amorphous Si2N2O with 1.7 NH2, 3.4 OH and 3.4 NH per nm², etch step (*N)(*O)2Si(NH2) + H2O(g) → (*O)2Si(NH2)(OH) + *NH (H2O breaking the Si-N back bond), at the Si that starts bonded to O at 1.63, O at 1.64, N at 1.71 and N at 1.72 Å, whose 1.72 Å bond breaks, 1.18 nm² cell by transition-state theory on rev-vdW-DF2//r²SCAN+rVV10 (remark: r2SCAN+rVV10 missed its lab check on barriers; a higher saddle may lie on the way; its edge-sharing tetrahedra may be unusually reactive; one patch of a glass that a learned potential made; one site of one small amorphous model; the surface is metastable, as it has a lower form) → log10 of the forward rate per vacant site (s⁻¹) from the gas at a reactant partial pressure of 1 Torr and 250 °C -4.7, log10 of the forward rate per vacant site (s⁻¹) from the gas at a reactant partial pressure of 1 Torr and 600 °C -2.1, log10 of the rate constant in s⁻¹ for reaction from the adsorbed state at 25 °C -11.6, log10 of the rate constant in s⁻¹ for reaction from the adsorbed state at 250 °C -1.3, log10 of the rate constant in s⁻¹ for reaction from the adsorbed state at 600 °C 4.2
one argon atom introduced into the amorphous Ta₂N structure, average over simulation cells by r²SCAN on a learned potential's geometries (remark: a learned potential made the glass; too high, as those sites weren't relaxed in DFT) → median ΔE of the other sites relative to the lowest-energy site 5.36 eV
Cu at the fcc Ir Σ9 (114)[11̄0] symmetric tilt GB, one segregated atom for every 1.25 nm² of boundary by r2SCAN meta-GGA (remark: not checked against measurements; the parted cell's thin grains changed as it relaxed) → free-surface segregation energy, ΔE_seg^FS, relative to substitutional solute in bulk Ir, for the lowest-energy site on either fracture surface (negative = segregation favored) -0.89 eV
exit-channel complex of the protolysis GaF₃(g) + HBr(g) → GaBrF₂(g) + HF(g), in the singlet electronic state by ωB97M-V//ωB97X-D3(BJ) (remark: not checked against measurements) → ΔH_298 with respect to the isolated reactants -94.8 kJ/mol
amorphous In-Ga-Zn oxide (In:Ga:Zn = 2:3:1), Zn atom (bonded to 4 O; 3.71 Å from the defect) at an O vacancy (charge +2; the missing O was bonded to 2 Ga and 1 Zn; nearest metals Ga at 1.7 Å, Ga at 2.3 Å, Zn at 2.5 Å, Ga at 3.4 Å and Zn at 3.7 Å) by r2SCAN meta-GGA (remark: such values missed their lab check; a learned potential made the glass; includes a lasting rearrangement of the glass) → ⁶⁷Zn quadrupole coupling constant (C_Q) 33.0 MHz, η (EFG) 0.52
interstitial H in amorphous In-Ge oxide (In:Ge = 5:1), charge -1, as a hydroxyl whose O is bonded to In at 2.10 Å, In at 2.18 Å, with the next O 1.53 Å from H by r2SCAN meta-GGA (remark: a learned potential made the glass; this method's wavenumbers just missed their lab check) → calculated harmonic O-H stretch frequency 2878 cm⁻¹, bond length d(O-H) 1.003 Å, Bader atomic charge of H 0.61 e
α-As₂Se₃, Rh substituting for As, site 4e (3 × Se, mean bond length 2.42 Å) by r²SCAN+rVV10 with HSE06 band edges (remark: less sure for a partly filled d or f shell) → trap level E_t − E_v (0/-) 1.43 eV, trap depth E_c − E_t (0/-) 0.57 eV
reaction 1/2 [ScBr3]2(g) + 15/2 SiH2I2(g) → ScSi(s) + 5 SiHI3(g) + 3/2 SiBr2(g) + 5 H2(g) by ωB97M-V with measured sublimation enthalpies and rev-vdW-DF2's formation energy of the solid (remark: this method missed its lab check) → change in enthalpy on reaction, ΔH, at 298 K 3.10 eV
a-InGaZnO (In:Ga:Zn = 1:1:2), O atom (bonded to 1 Ga and 2 Zn; 2.91 Å from the defect) at an O vacancy holding one H (charge +1; as H on metal; the missing O was bonded to 2 Ga and 1 Zn; nearest metals Ga at 1.8 Å, Zn at 2.2 Å, Ga at 2.9 Å, Zn at 3.1 Å and Zn at 3.2 Å) by r2SCAN meta-GGA (remark: such values missed their lab check; a learned potential made the glass; includes a lasting rearrangement of the glass; the sign means little, as η is near 1) → ¹⁷O quadrupolar coupling constant C_Q 5.17 MHz, η (EFG) 0.97
exit-channel complex of the protolysis WH₃(O)Cl(g) + H₂(g) → WH₄(O)(g) + HCl(g), in the singlet electronic state by r²SCAN-D4//ωB97X-D3(BJ) (remark: not checked against measurements) → ΔH_298 with respect to the isolated reactants 121.5 kJ/mol
amorphous indium-zinc oxide (1:1 In:Zn), Zn atom (bonded to 4 O; 3.39 Å from the defect) at an O vacancy with one H 3.6 Å away (charge -1; as H on metal; the missing O was bonded to 1 In and 3 Zn; the metals nearest to the vacant site are In at 2.0 Å, Zn at 2.1 Å, In at 2.4 Å, In at 2.6 Å and Zn at 3.1 Å) by HSE06 on r²SCAN geometries (remark: such values missed their lab check; a learned potential made the glass; it may ionize in a larger cell; metals trap two of the electrons, and in HSE06 such forms are almost never as stable as charge +1) → ⁶⁷Zn quadrupole coupling constant (C_Q) -26.7 MHz
otherwise bare Ge(001)-(2×1), reaction BCl* → B* + Cl* (decomposition of an adsorbed fragment; the group's Cl moves to a surface Ge atom that is bonded to its site) bridging neighbouring atoms of two dimers in one row (Ge and Ge), surface cell area 2.56 nm² by r²SCAN+rVV10 (remark: this method missed its lab check on barriers; the reference surface relaxed to a lower form; the surface rearranged as it relaxed) → E_a 1.46 eV, activation energy for the back reaction 0.90 eV
N at a subsurface interstitial site of Mo(100), N adlayer at 10.1 at./nm² (8 at./cell), most weakly held atom buried at its energetically preferred site no more than 2.15 Å down, rest of the layer still on the surface by rev-vdW-DF2 → largest atomic displacement in the host lattice caused by all the cell's nitrogen atoms together 1.27 Å, total host strain energy E_strain from all N atoms in the cell 4.37 eV
slab model of the antipolar orthorhombic Pbca Hf₀.₅Zr₀.₅O₂ (011) surface (free-standing, 8 cation layers), indices defined for lattice constants 10.0, 5.2, 5.1 Å, hafnium and zirconium occupying alternate planes, double-sided adsorption with 6 H₂O per side in a 73 Å² cell by r²SCAN+rVV10 (remark: not checked against measurements; some molecules are loosely bound and turn easily; sensitive to the arrangement of H) → interlayer separation Δz between cation planes 1 and 2 (plane 1 on the higher-vacuum-level side) 1.751 Å, interlayer separation Δz between cation planes 2 and 3 (plane 1 on the higher-vacuum-level side) 1.846 Å, interlayer separation Δz between cation planes 3 and 4 (plane 1 on the higher-vacuum-level side) 1.809 Å, interlayer separation Δz between cation planes 4 and 5 (plane 1 on the higher-vacuum-level side) 1.831 Å, interlayer separation Δz between cation planes 5 and 6 (plane 1 on the higher-vacuum-level side) 1.807 Å, interlayer separation Δz between cation planes 6 and 7 (plane 1 on the higher-vacuum-level side) 1.851 Å
amorphous indium-zinc oxide (1:2 In:Zn), Zn atom (bonded to 4 O at 1.90 to 2.08 Å), sample 7, generated by quenching, no defect introduced by HSE06 on r²SCAN geometries (remark: such values missed their lab check; a learned potential made the glass) → ⁶⁷Zn quadrupole coupling constant (C_Q) 39.0 MHz
GaP, Pt substituting for Ga, charge +1, spin 1, about Cs symmetry, nucleus: Pt with 4 P at 2.31 to 2.34 Å, part of the defect and with the most spin by HSE06 hybrid DFT (remark: transition-metal guests' couplings missed their lab check; the ground state is unsure; much of the isotropic part may be the PAW potential's error; the orbital term is left out, and may be large) → smallest-magnitude principal value of the ¹⁹⁵Pt hyperfine tensor -378 MHz, intermediate-magnitude principal value of the ¹⁹⁵Pt hyperfine tensor -461 MHz, platinum-195 hyperfine interaction principal value of largest magnitude -767 MHz, core-polarization term of ¹⁹⁵Pt A_iso -380 MHz
amorphous In-Zn oxide (In:Zn = 5:1), O atom (bonded to 4 In; 2.73 Å from the defect) at an O vacancy holding one H (charge +1; as H on metal; the missing O was bonded to 3 In and 1 Zn; nearest metals In at 2.1 Å, In at 2.2 Å, In at 2.6 Å, Zn at 3.3 Å and In at 3.4 Å) by HSE06 on r²SCAN geometries (remark: such values missed their lab check; a learned potential made the glass) → ¹⁷O quadrupolar coupling constant C_Q 1.87 MHz
HfF4(100) with one added HfF4 unit, ligand transfer F* + Sn(acac)2 → acac* + SnF(acac), which hands acac to the added Hf atom (originally bonded to 6 F), 1.52 nm² cell by r²SCAN+rVV10 → zero-point vibrational energy correction to the barrier from the adsorbed state -0.01 eV, zero-point vibrational energy correction to the TS energy, with separated reactants as the zero of energy 0.01 eV, change in zero-point energy on adsorption, before reaction 0.01 eV, ZPE(separated products) − ZPE(separated reactants) 0.01 eV
Cl₂ on Si(111) whose top Si atoms each carry one Cl, undissociated, 0.87 molecules/nm² by r²SCAN+rVV10 → surface distortion energy 0.00 eV, adsorbate preparation energy 0.00 eV, interaction energy between the deformed adsorbate and the deformed surface -0.17 eV, nonlocal dispersion contribution to the adsorption energy -0.12 eV, zero-point energy change upon adsorption (ΔZPE) 0.01 eV, highest harmonic vibrational frequency of the adsorbate 553 cm⁻¹
Be diffusion along the Σ5 (310)[001] symmetric tilt grain boundary in fcc Rh by DFT (PBEsol) (remark: the same calculation in r2SCAN missed its lab check) → activation energy for migration of the Be–vacancy pair on Rh sites along [001] 0.85 eV, activation energy for migration of the Be–vacancy pair on Rh sites along [13̄0] 1.10 eV, diffusion barrier of the Be interstitial or interstitialcy along [001] 1.68 eV, diffusion barrier of the Be interstitial or interstitialcy along [13̄0] 1.73 eV
initially clean, unterminated 4H-SiC(112̄0) after adsorbing 3.7 nm⁻² of S, surface unit cell of 1.07 nm² by r²SCAN+rVV10 (remark: this method missed its lab check on level shifts) → shift of the vacuum level from the unmodified surface, relative to the potential deep in the slab -0.02 eV
reactant complex of the gas-phase protolysis Al(N(CH₃)₂)3 + CH₃SH → Al(N(CH₃)₂)2(CH₃S) + HN(CH₃)₂, in the singlet electronic state by ωB97X-D3(BJ) → Al–N distance (bond broken in the reaction) 1.80 Å, Mayer bond order of the Al–N bond broken in the reaction 1.06, H–S distance (bond broken in the reaction) 1.34 Å, Mayer bond order of the H–S bond broken in the reaction 0.94, Al–S separation for the bond created by the reaction 2.55 Å, Mayer bond order of the new Al–S bond made by the reaction 0.45
rutile TiO₂, Ir substituting for Ti, charge +1, spin 1, about D2h symmetry, nucleus: O with 3 Ti at 1.94 to 1.97 Å, 4.08 Å from the atom with the most spin, mean of 8 alike by HSE06 hybrid DFT → isotropic hyperfine parameter a for ¹⁷O -0.41 MHz, electron–nuclear dipolar coupling constant T for ¹⁷O (A∥ = A_iso + 2T) -0.45 MHz, quadrupolar coupling constant χ of oxygen-17 1.70 MHz, quadrupole asymmetry parameter 0.87, site spin magnetisation (Voronoi-cell integration) 0.004 electrons, N_p↑ − N_p↓ in the atom's PAW sphere 0.003 electrons
GaN, Li substituting for Ga next to Fe substituting for Ga, charge -2, spin 5/2, about Cs symmetry, nucleus: Ga with 4 N at 1.88 to 1.98 Å, 3.15 Å from the atom with the most spin, mean of 2 alike by PBEsol on HSE06 geometries → ⁶⁹Ga quadrupole coupling constant -23.1 MHz, site spin magnetisation (Voronoi-cell integration) 0.011 electrons